Calculated properties

1. AuZn2Sn4 (R-3m): r2SCAN intensity reflection coefficient at 450 nm 73 %, intensity reflection coefficient at 550 nm 76 %, intensity reflection coefficient at 633 nm 79 %, intensity reflection coefficient at 650 nm 79 %
2. AuPd$_4$Se$_8$ (No. 216): r2SCAN intensity reflection coefficient at 450 nm 48 %, intensity reflection coefficient at 550 nm 53 %, intensity reflection coefficient at 633 nm 52 %, intensity reflection coefficient at 650 nm 52 %
3. Pt4AgAu4 (I4/mmm): r2SCAN intensity reflection coefficient at 450 nm 58 %, intensity reflection coefficient at 550 nm 63 %, intensity reflection coefficient at 633 nm 66 %, intensity reflection coefficient at 650 nm 67 %
4. Ca2YCu (P4mm): r2SCAN intensity reflection coefficient at 450 nm 50 %, intensity reflection coefficient at 550 nm 61 %, intensity reflection coefficient at 633 nm 67 %, intensity reflection coefficient at 650 nm 67 %